DFT results

AM05 gives CoNi5O6 in P-3m1 (+2.4% biaxial strain in the (0001) plane) a net magnetic moment of 0.08 μB/atom. r²SCAN predicts that Na2PbSnO4 in P-6m2 (remark: doubtful: it includes the strain energy of another functional's geometry) has a formation energy of -1.51 eV/atom. GGA-PBEsol predicts that a 2D form of CrTa3Se8 has a density of states within about 0.2 eV of the Fermi level of 0.295 states/eV per atom and a spin polarisation near the Fermi level of -37.60 %. revTPSS gives PbSi4CGe4 in R3m (at 6 GPa) a density of states within about 0.2 eV of the Fermi level of 0.242 states/eV per atom.